Computed values

Task: estimate the r2SCAN+U result for orthorhombic HfVO4 (space group Pca21) (temperature: 300).
Answer: share of the heat-carrying phonons' scattering that is by four-phonon collisions at 300 K by the Boltzmann equation in r2SCAN+U 5.0 % and free path beyond which half of the heat is carried at 300 K by the Boltzmann equation in r2SCAN+U 15.3 nm